Simulation summary

[DFT-PBEsol] CaZnO2 in P3m1, #156, (0001)-plane biaxial strain: -1%: cell parameter a = 3.193 Å, cell length c = 15.44 Å, D_calc = 5.021 g/cc, mean nearest-neighbour (NN) spacing = 2.228 Å, d_min(O–first shell) = 2.184 Å, maximum first-shell O–neighbour separation r_max = 2.330 Å
[r2SCANh] CaSn3Se2S2 in P4/mmm, #123, (001)-plane biaxial strain: +2%: theoretical bandgap = 0.00 eV
[HSE03] NiPtTe2 in P-3m1, #164: theoretical bandgap = 0.00 eV
[MACE-MPA-0 (machine-learned potential)] Mg4TeSe3 in P-43m, #215: V/N = 28.7 Å^3/atom